First-principles data

## orthorhombic WMo(010) slab [Cmmm, orthorhombic], t_film = 13.5 Å
PBE results
work function: 4.62 eV

## Mn4Cu [R-3m], (10-11) surface, 4.2 Å film
r²SCAN results
remark: doubtful
density of states within about 0.2 eV of the Fermi level: 1.224 states/eV per atom

## orthorhombic HgSO4 [Pmn21, orthorhombic]
HSEsol results
calculated smallest direct gap: 3.671 eV

## triclinic Si2GeN4 [P1, triclinic]
PET-OMat-S (machine-learned potential) results
volume: 11.3 Å³/atom

## tetragonal NaAgO(110) slab [I4/mmm, tetragonal], t_film = 6.6 Å
PBE+D3 results
calculated band gap: 1.64 eV

## tetragonal HfAgGa2 [P4/mmm, tetragonal], neutral Hf_Ga, calculated in a cell of 32 atoms
PBE results
mean outward shift of the defect site's first shell of neighbours: 0.027 Å
largest shift of a host atom: 0.123 Å

## TiW6 [C2/m], (110) surface, 8.6 Å film
PBEsol results
mean distance to the nearest neighbour: 2.608 Å
distance between the film's outermost nuclei: 7.686 Å
shortest distance between two atoms: 2.506 Å

## trigonal Ga2AlAs2Sb(11-20) slab [P3m1, trigonal], t_film = 6.2 Å
r²SCAN results
ionization energy: 5.23 eV

## Zr3CN [R3c], neutral C-on-N antisite, 30-atom cell, from the pure elements
PBE results
formation energy: 1.86 eV

## fcc Zn, Bi_Zn, site fraction 1/27
PBEsol results
substitution energy: 1.25 eV

## trigonal PtPBr [P3m1, trigonal], O_P, site fraction 1/9
r2SCAN+D3(BJ) results
lattice constant a: 3.487 Å
lattice constant c: 6.042 Å
mean distance from the doped site to its 3 nearest neighbours: 2.171 Å
change in volume per atom: -2.817 %

## tetragonal RbMg2AsSe [I-4m2, tetragonal], neutral Rb_i, -1% biaxial epitaxial strain on (001) (ordered-phase indexing), 25-atom simulation cell, elemental phases as reference
PBE results
remark: doubtful: it includes the strain energy of another functional's geometry
formation energy: -0.16 eV

## rhombohedral In4Ga4Sb3AsBi4 [R3m, rhombohedral]
optB88-vdW results
density of states within about 0.4 eV of the Fermi level: 0.129 states/eV per atom

## hexagonal TaNbN2 [P-6m2, hexagonal], neutral Vac_Ta, calculated in a cell of 32 atoms
PBE results
density of states within about 0.4 eV of the Fermi level: 0.248 states/eV per atom

## orthorhombic Ti2CN [Cmmm, orthorhombic]
PBEsol results
calculated band gap: 0.00 eV

## rhombohedral In2Ga2P3As [R3m, rhombohedral], Se_P (next to 3 Ga and 1 In), site fraction 1/12
PBEsol results
remark: doubtful
substitution energy: 0.08 eV